Calculated properties

formula	symmetry	system	method	remark	result
non-crystalline Ga-Zn oxide of metal composition Ga:Zn = 1:2	-	Ga atom (with a share of the trapped electrons; neighbours O at 1.89, 1.96 and 1.97 Å; nearest metal Zn at 2.41 Å; 5.71 Å from the defect) at interstitial H (charge -1; as a hydroxyl; nearest metals Zn at 2.2 Å, Zn at 2.4 Å, Zn at 2.4 Å, Zn at 2.5 Å and Zn at 2.6 Å)	r2SCAN ΔSCF	not checked against measurements; a learned potential made the glass; metals trap two of the electrons, and in HSE06 such forms are almost never as stable as charge +1; includes a lasting rearrangement of the glass; without the cell's charged background, about 0.2 eV higher per unit of positive charge	Ga 2p core-level binding energy shift relative to the Ga average in the defect-free film -0.43 eV
[Ru(C₆H₄O₂)₃]³⁻ trianion in the aqueous phase	-	octahedral, doublet, ligand bound by 6 phenolic O; ligand, in any protonation state: catecholate	B3LYP-D4/C-PCM with no outer waters	-	shortest bond length from Ru to the ligand's phenolic O 2.040 Å; longest bond length from Ru to the ligand's phenolic O 2.098 Å
(101)-oriented alpha-cristobalite SiO₂ with 4.9 Q3 Si-OH surface sites per nm²	-	band of the O-H stretch of weakly hydrogen-bonded OH bonded to Si (the 2nd highest in wavenumber of 3 such; one mode per cell) at the reacting site after the step Hf-O-H* + TiCl4 → Hf-O-TiCl3* + HCl (earlier: HfCl4 binds at O-H and loses Cl as HCl, then H2O replaces the grafted group's Cl with OH, releasing HCl (three times)), 1.6 nm² per periodic cell	r2SCAN+rVV10	not checked against measurements; the product may have lower forms	out-of-plane IR intensity per cell 110 km/mol
gaseous Si2F6	-	name: hexafluorodisilane	G0W0@ωB97X-D3(BJ)//ωB97X-D3(BJ)	not checked against measurements	binding energy of occupied level 7, counted from the highest, with levels of like energy grouped 20.7 eV; binding energy of occupied level 8, counted from the highest, with levels of like energy grouped 21.3 eV; binding energy of occupied level 9, counted from the highest, with levels of like energy grouped 38.5 eV; binding energy of occupied level 10, counted from the highest, with levels of like energy grouped 39.2 eV
C	Fd-3m	N on C's site next to S on C's site, charge +2, spin 1/2, about C3v symmetry, nucleus: S with 3 C at 1.68 Å and 1 N at 1.98 Å, part of the defect, 1.98 Å from the atom with the most spin	HSE06 hybrid DFT	the isotropic part lacks core polarization	smallest-magnitude principal component of A(³³S) 200 MHz; principal component of A(³³S) with the second-largest magnitude 200 MHz; ³³S principal hyperfine coupling constant of largest magnitude 329 MHz
a-In–Ga–Zn–O with cation ratio In:Ga:Zn = 5:1:6	-	O atom (bonded to 1 Ga and 3 Zn; to 1 Ga and 2 Zn without the defect; 3.43 Å from the defect) at interstitial H (charge -1; as a hydroxyl; nearest metals In at 2.7 Å, Zn at 2.7 Å, Ga at 2.8 Å, Zn at 2.8 Å and Zn at 3.3 Å)	r2SCAN meta-GGA	not checked against measurements; a learned potential made the glass; it may ionize in a larger cell; metals trap two of the electrons, and in HSE06 such forms are almost never as stable as charge +1; without the cell's charged background, about 0.2 eV higher per unit of positive charge; with the core hole its sign may differ	O 1s binding energy shift without final-state effects, relative to the O average in the defect-free film 0.15 eV; initial-state contribution to the O 1s binding energy shift, referenced to the same atom with no defect present 0.23 eV
amorphous InGaZn₄O₇ capped with amorphous Al₂O₃	-	O atom (bonded to 3 Al at 1.81 to 2.02 Å; 4.3 Å from the defect's centre; 5.2 Å into the amorphous Al2O3 from the interface) at an O vacancy (charge +2; 5.1 Å into the amorphous Al2O3 from the interface) in a stack	PBEsol ΔSCF on HSE06 geometries	atoms' shifts narrowly missed their lab check; one small model of the interface; includes a wider rearrangement of the stack	O 1s core-level shift with respect to the mean binding energy in the interior of a-Al₂O₃ without the defect 0.69 eV; O 1s initial-state shift with respect to the average binding energy in the interior of the amorphous Al₂O₃ without the defect 0.89 eV; final-state relaxation component of the oxygen 1s photoemission shift from the average line inside the amorphous Al₂O₃ before the defect is introduced -0.20 eV
a-InGaZnO₄ terminated by OH at an areal density of 6.9 nm⁻²	-	band of the Ga-O stretch of OH bonded to two Ga (the higher in wavenumber of 2 such; one mode per cell) at the reacting site after the step O-GaMe2* + H2O → O-GaMe(OH)* + CH4 (earlier: GaMe3 binds at O-H and loses Me as CH4), 1.2 nm² per periodic cell	DFT (PBEsol)	not checked against measurements; one small patch, and a learned potential made the glass; the product may have lower forms	out-of-plane IR intensity per cell 0.8 km/mol
F-terminated Ge(111) with one F per top-layer Ge atom	-	etch step (*Ge)3GeF + H2O(g) → (*Ge)2GeF(OH) + *GeH (H2O breaking the Ge-Ge back bond), 1.25 nm² slab cell	HSE06-D3(BJ)//r2SCAN+rVV10	not checked against measurements	initial-state adsorption energy E_ads (negative values indicate binding) -0.45 eV; E(product) − E(separated reactants) 0.67 eV
a-In–Ga–Zn–O with cation ratio In:Ga:Zn = 3:1:2	-	O atom (bonded to 2 In and 1 Zn; 2.72 Å from the defect) at an O vacancy holding two H (charge 0; as two H on metals; the missing O was bonded to 2 In, 1 Ga and 1 Zn; nearest metals In at 2.0 Å, In at 2.2 Å, Ga at 2.3 Å, Zn at 2.8 Å and Ga at 3.3 Å)	r2SCAN meta-GGA	such values missed their lab check; a learned potential made the glass; includes a lasting rearrangement of the glass	¹⁷O quadrupole coupling C_Q (eQV_zz/h) 4.74 MHz; asymmetry parameter of the nuclear quadrupole interaction 0.57
bare monoclinic HfO2(001)	-	surface Hf atom (bonded to 4 O, and to 2 C of the adsorbate; 0.8 Å below the adsorbate-free surface's top heavy atom) beside intact adsorbed RuCp2, coverage 0.95 per nm²	HSE06 ΔSCF on r2SCAN+rVV10 geometries	its lab check passed, but had no case like this; the surface is metastable, as it has a lower form; a bond of the surface opens; less sure, as electrons probably drifted into a level that the hole pulls down; less sure for a transition metal in a compound	Hf 4f7/2 chemical shift referenced to the substrate's own Hf 4f7/2 line 0.16 eV
hydroxylated α-Al2O3(1-102), with 4.1 terminal OH and 4.1 bridging OH per nm²	-	surface Al atom (bonded to 5 O, and to Cl of the adsorbate; 1.6 Å below the adsorbate-free surface's top heavy atom) beside reacted SiMe3Cl (split into C3H9Si (on O) and Cl (on Al)), coverage 0.82 per nm²	PBEsol ΔSCF on r2SCAN+rVV10 geometries	its lab check passed, but had no case like this; its calibration, in a metal, may not carry over; other products may be lower	Al 2p3/2 BE (vs. E_vac of the adsorbate-free surface, one-point calibration to experiment) 78.91 eV
a single Na adatom on Hf(0001)	-	-	r2SCAN+rVV10	this method missed its lab check on barriers; the program warned about an electronic state; the slab's magnetism may be an artefact	E_a for hopping along the fast-diffusion direction 0.027 eV
reaction Ru(Me-amd)2(CO)2* → Ru(Me-amd)(CO)2* + Me-amd* on Ru(0001) precovered with 3.8 NH per nm²	-	1.59 nm² cell, Me-amd: N,N'-dimethylacetamidinate	r2SCAN+rVV10//rev-vdW-DF2	the same calculation in rev-vdW-DF2 missed its lab check on clean surfaces' barriers; the barrier may be far too high, as the path may not begin at the reactant's lowest pose; DFT didn't follow the whole path	activation energy from the adsorbed reactant 0.64 eV; transition-state level on the energy profile, with the gas-phase reactant as zero -3.81 eV
the aqueous cleavage of the Si-N bond of SiF3-NHBH2 (a cluster model of SiBN) by water	-	3 further explicit waters, in pure water, associative path	r2SCAN-D4/SMD//B3LYP-D4	this method missed its lab check; ωB97M-V's Si-N barriers are far below those from measured etch rates	largest free energy barrier at 25 °C measured from the reactants or any preceding minimum 41.3 kJ mol⁻¹; log10 of the pseudo-first-order Eyring rate constant per bond in s⁻¹ at 25 °C in pure water 5.6
Ge dangling bond (backed by three Si) with added OH near the interface of SiO2 on relaxed Si0.75Ge0.25(001)	-	within Si₀.₇₅Ge₀.₂₅, 0.6 Å from interface no. 2	HSE06 hybrid DFT	one site in one model; a metastable level; a lower structure may be missing; the passivant doesn't stay bonded at the defect; the defect moves or rebonds away from this site; its rebonding leaves an atom further out short of a bond; its depth differs with its charge; this method missed its lab check	defect transition level (-1/-2) above E_V of Si₀.₇₅Ge₀.₂₅ 0.98 eV